At the DFT-HSE06 level, SrAg₂SiTe₄ in I-42m, tetragonal shows a computed direct band gap of 0.57 eV and a density of 5.61 g/cm3.
At the DFT-PBE level, NpB2C in R-3m shows a V/N of 11.0 A^3/atom.
At the DFT-r2SCAN level, V2N in Pnma shows an enthalpy of formation of -1.06 eV/atom. As measured, V2N (P-31m) has a formation enthalpy of -264.5 kJ/mol (298 K).
According to DFT-PBE, Ca(IO3)2 in P21 has a computed E_gap of 3.80 eV.